When Te-Sb glass (26 at.% Sb, balance Te) is calculated with r2SCAN+rVV10 (remark: a learned potential made the glass; this method failed its lab check; its conductivities tend to be low), the Allen-Feldman thermal conductivity at 600 K is 0.162 W m-1 K-1.